bare W(110), tetrakis(dimethylamido)hafnium adsorbed on a full inhibitor layer of bis(dimethylamino)dimethylsilane (bound by SiMe2(NMe2)2 → SiC4H12N* + C2H6N*; 1.3 per nm²), less one molecule per cell,, 1.48 nm² cell
functional: r2SCAN+rVV10
d_min(Hf_molecule–W_surface): 3.20 angstrom
d_min(N_molecule–W_surface): 2.24 angstrom
Hf height of the precursor above the pristine layer's top heavy atom: -0.7 angstrom
total Bader charge of the adsorbed molecule: -0.26 e